Computed values

Compound, Symmetry, Functional, Remark, Result
C3 Nb2 Zr1, No. 164, GGA-PBEsol, -, average DOS within approximately ±0.2 eV of the Fermi level 0.308 states/eV per atom; unscreened plasma energy averaged over polarisation directions 5.562 eV; Drude ħω_p (ab-plane component) 5.614 eV; Drude ħω_p (c-axis component) 5.457 eV; direction-averaged resistivity scaling figure of merit (ρ_0λ) 10.98 10⁻¹⁶ Ω m²; ρ_0λ within the basal plane 10.84 10⁻¹⁶ Ω m²
Al1 As2 Ga2 P1, No. 119, GGA-PBE, without LO-TO splitting, highest phonon wavenumber at q = 0 (without LO–TO splitting) 377 cm⁻¹